1. Pt2TaMgSr in I-4m2: MACE-MPA-0 (machine-learned potential) lowest zone-centre optic mode frequency (negative when imaginary) 78.74 1/cm
2. MgAgLiSiSe3Te in P1: DFT-PBEsol (remark: without LO-TO splitting) highest-frequency Γ mode without LO–TO splitting 412 1/cm
3. Sn2CuAu2Ni in Immm, +2.25% uniaxial strain along [001]: vdW-DF2 volume per atom 21 Å^3/atom
4. B2 rhodium aluminide in Pm-3m, +2% uniaxial strain along [110], other dimensions held: DFT-PBEsol calculated bandgap energy 0.0 eV
5. MgZn3Se2Te2 in P3m1: DFT-r2SCAN volume per atom 27 Å^3/atom
6. AlZr2C in R3m, on the lattice of Ti2AlC: DFT-HSE06 density of states within about 0.2 eV of the Fermi energy 0.410 states/eV per atom, average electron speed at the Fermi level 4.221 10⁵ m/s
7. Al2B3P5 in Imm2: DFT-r2SCAN (remark: without LO-TO splitting) highest-frequency Γ mode without LO–TO splitting 729 1/cm
8. AlGa2ZnBa in I-4m2: DFT (LDA) volume per atom 21 Å^3/atom
9. Hf2Ge in I4/mcm: HISS (remark: without LO-TO splitting) highest-frequency Γ mode without LO–TO splitting 254 1/cm
10. 15R-zinc(II) sulfide in R3m, +1.2% uniaxial strain along [11-20]: GW (G0W0@r2SCAN) calculated bandgap energy 3.5 eV [experimental value: unstrained ZnS (phase not stated): band gap 3.6 eV (300 K)]
11. V2MgS4 in C2/m: DFT-PBEsol bulk modulus B_0 89 GPa
12. Al2GaBAs4 in Amm2: DFT-r2SCAN formation energy per atom -0.3 eV/atom
13. titanium monoarsenide in P63/mmc, +3% uniaxial strain along [11-20]: DFT-HSE06 volume per atom 17 Å^3/atom
14. Sn2S2SeTe in P3m1: TM calculated bandgap energy 0.0 eV
15. InGa6AlN8 in P-42m: DFT-PBEsol formation energy per atom -0.6 eV/atom
16. Ru2HfSi2 in I4/mmm: MS0 density of states within about 0.2 eV of the Fermi energy 0.294 states/eV per atom